First-principles data

Q: What does r2SCAN+rVV10 give for the band of the O-C stretch of CH3 bonded to O (mixed with the Hf-O stretch of O bonded to C and Hf; the highest in wavenumber of 3 such; one mode per cell) at the reacting site before the step O-Hf(OMe)3* + H2O → O-Hf(OH)(OMe)2* + MeOH (earlier: Hf(OMe)4 monomer binds at O-H and loses OMe as MeOH) on alpha-cristobalite SiO2 (101) surface carrying 4.9 × 10¹⁴ single silanols/cm² (in-plane cell area of 1.6 nm²) (remark: not checked against measurements)?
A: The infrared intensity I⊥ (per cell, field perpendicular to the surface plane) is 160 km/mol.

Q: What does DFT-PBEsol give for the band of the symmetric Si-O stretch of O bonded to two Si (mixed with the symmetric Si-C stretch of CH3 bonded to Si; one mode per cell) at the reacting site after the step O-H* + SiMe3(NMe2) → O-SiMe3* + HNMe2 on OH-functionalized Si(111) surface with one group bonded to each top-layer Si (in-plane cell area of 1.2 nm²) (remark: not checked against measurements; an idealized termination; the product may have lower forms)?
A: The infrared intensity I⊥ (per cell, field perpendicular to the surface plane) is 0.0 km/mol.